First-principles data

| formula | space group | case | method | remark | result |
|---|---|---|---|---|---|
| the gas-phase ion-pair formation e⁻ + SiCl4(NHMe2) → SiCl4⁻ + HNMe2⁺ + e⁻ | - | - | ωB97M-V//ωB97X-D3(BJ) | not checked against measurements | reaction threshold energy from thermochemistry at 0 K 7.71 eV |
| W (110), bare | - | Hf(NO3)4 adsorbed on a full inhibitor layer of aniline (bound by aniline → C6H6N* + ½ H2; 2.0 per nm²), less one molecule per cell,, supercell area of 1.48 nm² | r2SCAN+rVV10 | the adsorbed precursor is ionized, so this holds only at about one per cell | shortest distance from the molecule's O to an inhibitor's H 2.28 Å; z(Hf, precursor) − z(top heavy atom, undisturbed layer) 3.2 Å; adsorbate net charge from Bader analysis -0.45 e |
| magnesium oxide | - | F–vacancy complex ($\mathrm{F_{O}}$–$\mathrm{V_{O}}$), charge +1, atom: F with 6 Mg at 2.16 to 2.25 Å, part of the defect | r2SCAN | leaves out electrons in basins with no nucleus | F Bader charge q (ground state) -0.95 e |
| electron-attachment-induced fragmentation of vapor-phase IrF$_3$ into IrF$_2$⁻ and neutral F | - | - | r2SCAN-D4//ωB97X-D3(BJ) | not checked against measurements | reaction threshold energy from thermochemistry at 0 K 0.83 eV |
| manganese at the (10$\bar{1}$1)[1$\bar{2}$10] symmetric tilt grain boundary in hcp ruthenium | - | Γ = 1/0.66 atoms/nm² | RPBE | the same calculation in r2SCAN missed its lab check | ΔE$_{seg}$ for the most stable segregation site, bulk Ru substitutional reference (negative = attractive) -0.25 eV |
| amorphous phase of In-Ga-Zn-O with 1:3:6 cation stoichiometry | - | In atom (bonded to 5 O; 3.81 Å from the defect) at interstitial H (charge +1; as a hydroxyl; nearest metals Zn at 2.4 Å, Ga at 2.4 Å, Ga at 2.5 Å, Ga at 2.5 Å and Zn at 2.6 Å) | LAK on r2SCAN geometries | such values missed their lab check, which had only other elements; a learned potential made the glass; includes a lasting rearrangement of the glass | nuclear quadrupole interaction constant C_Q(¹¹⁵In) 164 MHz |
| dizirconium silicide | I4/mcm | - | PBEsol | not checked against measurements | total Fermi surface area, summed over both spins 16.9 Å⁻²; Fermi velocity averaged over the Fermi surface 4.71 ×10⁵ m/s; N(E$_F$) 0.481 states/(eV atom) |
| aqueous half-reaction [Sn(OH)2(H2O)4]²⁺ + 2 H⁺ + 2 e⁻ ⇌ [Sn(H2O)5]²⁺ + H2O | - | - | ωB97M-V/SMD//B3LYP-D4 with no outer waters | this method missed its lab check; the method's mean absolute error on like measurements is 0.49 V | standard potential E° vs. SHE 0.52 V |
| gas-phase reaction Rh(EtCp)(chd) → Rh(EtCp) + chd | - | chd: 1,3-cyclohexadiene | CCSD(T)//PBE0-D3(BJ) | not checked against measurements | reaction enthalpy Δ$_r$H at T = 298 K 363.5 kJ mol⁻¹ |
| diamond cubic Si | Fd-3m | Al on Si's site next to interstitial O, charge 0, spin 1/2, about Cs symmetry, nucleus: Si with 4 Si at 2.31 to 2.36 Å, 2.31 Å from the atom with the most spin | HSE06 | this charge is never the stable one; probably depends on the cell's size; sensitive to the k-mesh; rough, as it's sensitive to the k-mesh; the isotropic part lacks core polarization | isotropic ²⁹Si hyperfine parameter A$_{iso}$ -2.90 MHz; anisotropic ²⁹Si hyperfine constant b (A∥ = a + 2b) -5.28 MHz |
| W segregated to the Σ11 (113)[1$\bar{1}$0] symmetric tilt GB in face-centred cubic Rh | - | solute in place of Rh, solute density per area 2.78 nm⁻² | PBEsol + Landauer transport | the same calculation in r2SCAN missed its lab check on pure metals' clean boundaries; the solute hardly binds there; the solute's site lies off the boundary plane; may not be converged | ΔRA relative to the clean boundary 0.116 fΩ m²; AR 0.318 fΩ m²; mean electron reflection probability 42.7 %; Landauer conductance per unit area 1.344 ×10¹⁵ S/m² |
| reaction Ru(C6H6)(chd)(g) + 1/2 Si2H6(g) → RuSi(s) + 2 C6H6(g) + 5/2 H2(g) | - | chd: 1,3-cyclohexadiene | optB88-vdW//rev-vdW-DF2 | this method missed its lab check, putting depositions too far uphill | E$_{elec}$(products) − E$_{elec}$(reactants) -2.39 eV; reaction free energy at 200 °C with each gas at 1 bar -4.42 eV; reaction free energy at 300 °C with each gas at 1 bar -4.78 eV; reaction free energy at 400 °C with each gas at 1 bar -5.15 eV |
| the aqueous oxidation of the Si-Ge bond of Si(GeH3)(OH)2-GeH3 (a cluster model of SiGe) by peracetic acid with HF | - | 3 further explicit waters, etchant at 1 mol/L, its parts already together, multistep oxidation | LC-ωPBE-D3(BJ)/SMD//B3LYP-D4 | this method missed its lab check | free energy of the pre-reaction complex with respect to the isolated reactants at 25 °C 10.8 kJ mol⁻¹; relative Gibbs energy of TS1 (Si-O bond forming and H transfer, 25 °C, separated reactants taken as zero) 69.7 kJ mol⁻¹; Gibbs energy of the addition intermediate at 25 °C measured from the isolated reactants 56.4 kJ mol⁻¹; free energy of the second transition state (formation of the Ge-O bond with cleavage of the Si-Ge and O-O bonds) with respect to the isolated reactants at 25 °C 97.2 kJ mol⁻¹; ΔG of the product complex vs. separated reactants (25 °C) -468.9 kJ mol⁻¹ |
| silanol-terminated SiO$_2$(101) in the α-cristobalite structure, α$_{OH}$ = 4.9 OH/nm² (single silanols only) | - | reaction O-Mo(NtBu)2(NMe2)* + H2O → O-Mo(NtBu)(NHtBu)(NMe2)(OH)* (addition across a double bond; following O-H* + Mo(NtBu)2(NMe2)2 → O-Mo(NtBu)2(NMe2)* + HNMe2; the grafted Mo is bonded to one O of the surface), surface supercell of 1.63 nm² | transition-state theory on r2SCAN+rVV10 | not checked against measurements | log10(k/s⁻¹) from the adsorbed state at 300 °C 4.0; log10(k/s⁻¹) from the adsorbed state at 400 °C 5.0 |
| gas-phase dissociative ionization e⁻ + Mo(NtBu)2H2 → Mo(NtBu)2H + H⁺ + 2 e⁻ | - | - | r2SCAN-D4//ωB97X-D3(BJ) | not checked against measurements | reaction threshold energy from thermochemistry at 0 K 16.64 eV |
| gas-phase reaction Ta(OMe)5 → TaH(OMe)4 + HCHO | - | - | ωB97M-V//PBE0-D3(BJ) | not checked against measurements; the saddle lies below the separated products | ΔH‡_298K for a single step 199.6 kJ mol⁻¹; activation Gibbs energy ΔG‡ at 298 K and 1 bar for a single step 198 kJ mol⁻¹; activation Gibbs energy ΔG‡ at 500 K and 1 bar for a single step 198 kJ mol⁻¹; activation Gibbs energy ΔG‡ at 700 K and 1 bar for a single step 197 kJ mol⁻¹ |
| dissociation step *SiH$_3$SiHSiH$_3$ → *SiH$_3$SiH + *SiH$_3$ on the (111) facet of NiSi terminated by both Ni and Si | - | - | r2SCAN+rVV10//rev-vdW-DF2 | the same calculation in rev-vdW-DF2 missed its lab check; an earlier saddle may be higher | reaction barrier measured from the adsorbed reactant 0.50 eV |
| elementary step *Zn(C$_2$H$_5$) + *MoOF$_4$ → *Zn(C$_2$H$_5$)F + *MoOF$_3$ on the Mo(110) surface | - | - | optB88-vdW//rev-vdW-DF2 | this method puts whole depositions too far uphill | reaction energy with each species adsorbed separately -0.12 eV |
| rhodium aluminide | Pm$\bar{3}$m | - | RPBE on rescaled r2SCAN geometries | not checked against measurements | ballistic conductance per cross-sectional area of the bulk crystal for [100] transport at 300 K 0.479 ×10¹⁵ S/m² |
| dissociation of adsorbed SiF$_3$N(CH$_3$)$_2$ into adsorbed SiF$_2$N(CH$_3$)$_2$ and F on the Co/Si-terminated CoSi(100) surface | - | - | rev-vdW-DF2 | this method missed its lab check | reaction barrier measured from the adsorbed reactant 0.71 eV; E$_a$,app (from the gas-phase reactant) -0.20 eV |
| [Sb(C$_3$H$_2$O$_4$)(OH)$_2$(H$_2$O)]⁻ dissolved in water | - | seesaw, singlet, ligand bound by 1 carboxyl O; ligand, in any protonation state: malonate | ωB97M-V/SMD//B3LYP-D4 with no outer waters | - | partial charge on Sb from IAO population analysis 1.62 e; intrinsic atomic orbital charge on the malonate ligand -1.54 e; mean partial charge per coordinated hydroxide in the intrinsic atomic orbital basis -0.54 e; sum of IAO atomic charges over the coordinated water molecule 0.00 e; maximum hydrogen IAO charge 0.409 e |
| tricarbonyl(1,3-cyclohexadiene)ruthenium adsorbed on bare RuO2(110) | - | molecular adsorption, coverage 0.85 nm⁻² | vdW-DF2 | partly dissociated, with a bond stretched by over 18% | shortest C_ads–O_surf bond distance 1.34 Å |
| amorphous In-Ga-Zn oxide (In:Ga:Zn = 4:2:3) | - | In atom (bonded to 6 O; 3.53 Å from the defect) at interstitial H (charge -1; as a hydroxyl; nearest metals Ga at 2.4 Å, Zn at 2.5 Å, Ga at 2.8 Å, Ga at 2.9 Å and In at 3.0 Å) | LAK on r2SCAN geometries | such values missed their lab check, which had only other elements; a learned potential made the glass; it may ionize in a larger cell; metals trap two of the electrons, and in HSE06 such forms are almost never as stable as charge +1; includes a lasting rearrangement of the glass | nuclear quadrupole interaction constant C_Q(¹¹⁵In) -315 MHz |
| gaseous GeCl2 | - | name: germanium dichloride | binary-encounter-Bethe (BEB) theory on Hartree-Fock orbitals with an ωB97M-V threshold | not checked against measurements | electron-impact ionization rate constant (Maxwellian EEDF, T$_e$ = 2 eV) 2.1e-16 m³/s; electron-impact ionization rate constant (Maxwellian EEDF, T$_e$ = 3 eV) 1.9e-15 m³/s; electron-impact ionization rate constant (Maxwellian EEDF, T$_e$ = 5 eV) 1.4e-14 m³/s; electron-impact ionization rate constant (Maxwellian EEDF, T$_e$ = 10 eV) 7.1e-14 m³/s |